RPBE on rescaled r2SCAN geometries run on Cu (Fm-3m), Zn-N pair (Zn on Cu's site and interstitial N), 108-site supercell, 3.16 Å apart, sharing 3 host neighbours, N beside 6 Cu (remark: not checked against measurements) finished: binding energy (positive if they attract) = 0.010 eV